DFT results

| formula | symmetry | system | functional | result |
|---|---|---|---|---|
| fluorite-type CoSi2 | Fm-3m | (001)-plane biaxial strain: +0.75% | PET-OMAD-S (machine-learned potential) | energy relative to the unstrained structure 1.245 meV per atom; average in-plane stress (σxx + σyy)/2 (tensile > 0) 2.136 GPa |
| SiO2 | Fd-3m | +1% biaxial strain in the (111) plane, other dimensions held | non-SCC DFTB (tight binding) | energy relative to the unstrained structure 3.782 meV per atom; average in-plane stress (σxx + σyy)/2 (tensile > 0) 3.666 GPa |
| BiSbSeTe2 | - | two-dimensional (2D) nanosheet, +4% equibiaxial in-plane strain | RPBE | energy relative to the unstrained structure 21.88 meV per atom; avg. in-plane σ2D (tension > 0) 2.517 N/m |
| indium gallium sulfide InGaS2 | - | two-dimensional (2D) nanosheet, +2% equibiaxial in-plane strain | DFT (PBE) | energy relative to the unstrained structure 5.513 meV per atom; avg. in-plane σ2D (tension > 0) 1.550 N/m |